Pd4Au2Ag (P1), neutral Pd vacancy (site 8 of 8), 28-atom cell, from the pure elements; PBEsol; E_f 1.36 eV
Zr4TaN4 (I4/m, no. 87), neutral Ta vacancy (VTa), vs. pure elements, 36 atoms/cell; MACE-MPA-0 (machine-learned potential); E_f 2.12 eV
ZrIrAs (Imm2, no. 44), neutral Zr antisite on the As site (ZrAs), vs. pure elements, 24 atoms/cell; MS0 (remark: doubtful: it includes the strain energy of another functional's geometry); E_f 1.18 eV
InSe2, neutral Se antisite on the In site (SeIn) in a sheet, supercell size: 24 atoms, chemical potential limit: In-rich; r2SCAN+D3(BJ)-ATM; E_f 3.50 eV
LuScTa2O8 (P2), neutral O vacancy (next to 1 Lu, 1 Sc and 1 Ta), 24-atom cell, from the pure elements; LAK (remark: doubtful: it includes the strain energy of another functional's geometry); E_f 7.20 eV
eldfellite (NaFeS2O8), neutral S vacancy (VS), vs. pure elements, 36 atoms/cell; r2SCAN+rVV10 (remark: not the ground state); E_f 8.78 eV
Co5NiS8 (I-4m2, no. 119), neutral Co vacancy (VCo) (6-fold site), vs. pure elements, 28 atoms/cell; r2SCAN; E_f 2.55 eV
RbZn4As3 (P4/mmm), neutral As vacancy (8-fold site), 32-atom cell, from the pure elements; r2SCAN; E_f 1.97 eV
TlAsTe2 (R3m), neutral Tl vacancy, 28-atom cell, from the pure elements; r2SCAN; E_f 0.90 eV
Y3RuO6 (R-3, no. 148), neutral Y antisite on the Ru site (YRu) (site 1 of 2), vs. pure elements, 40 atoms/cell; HSE06 (remark: doubtful: it includes the strain energy of another functional's geometry); E_f -2.54 eV
Mg3AlB8 (P6/mmm, no. 191), neutral B antisite on the Al site (BAl), vs. pure elements, 48 atoms/cell; r2SCAN+D4 (remark: doubtful: it includes the strain energy of another functional's geometry); E_f 3.17 eV
HfSnS2Te2 (Cm, no. 8), neutral Sn vacancy (VSn) (next to 2 S and 4 Te), vs. pure elements, 36 atoms/cell; HSE06 (remark: doubtful: it includes the strain energy of another functional's geometry); E_f 1.55 eV